Simulation summary

An In atom (with a share of the trapped electrons; neighbours O at 2.16, 2.22, 2.23 and 2.26 Å; nearest metal Zn at 2.95 Å; 2.74 Å from the defect) at interstitial H (charge -1; as a hydroxyl; nearest metals In at 2.6 Å, In at 2.7 Å, In at 2.9 Å, Ga at 3.1 Å and In at 3.3 Å) in a-InGaZnO4 at a low density of 5.53 g/cm³ was studied in r²SCAN ΔSCF (remark: not checked against measurements; a learned potential made the glass; metals trap two of the electrons, and in HSE06 such forms are almost never as stable as charge +1; without the cell's charged background, about 0.2 eV higher per unit of positive charge), where its In 3d XPS binding energy shift vs. the mean over In atoms in the defect-free film equals -0.33 eV.